DFT results

We ran rev-vdW-DF2 on CaTlSCl (space group R3m, no. 160) and found that its V/N is 27.7 Å3/atom. We ran GFN1-xTB (tight binding) on HgPb4Se4Te (space group I4mm) and found that its V/N is 26.4 Å3/atom. We ran GGA-PBEsol on Ag₃Al (space group C2/c, no. 15) and found that its V/N is 16.3 Å3/atom. We ran GGA-PBEsol on ullmannite-type IrBiSe and found that its V/N is 20.8 Å3/atom.